Simulation summary

diamond (C), substitutional Co dopant, charge -1, spin 1, about C3v symmetry, nucleus: C with 4 C at 1.52 to 1.56 Å, 2.49 Å from the atom with the most spin, mean of 3 alike | PBEsol on HSE06 geometries | isotropic ¹³C hyperfine coupling constant: -3.87 MHz | dipolar ¹³C hyperfine coupling constant T (A∥ = a_iso + 2T): 0.63 MHz | N↑ − N↓ in the atom's Voronoi cell: 0.000 electrons
3C-SiC (F-43m), C-on-Si antisite adjacent to a C-on-Si antisite, 3C polytype, charge +1, spin 1/2, about Cs symmetry, nucleus: C with 1 C at 1.57 Å and 2 Si at 1.90 Å, with the most spin | PBEsol on HSE06 geometries | isotropic ¹³C hyperfine coupling constant: 71.3 MHz | dipolar ¹³C hyperfine coupling constant T (A∥ = a_iso + 2T): 52.9 MHz | N↑ − N↓ in the atom's Voronoi cell: 0.575 electrons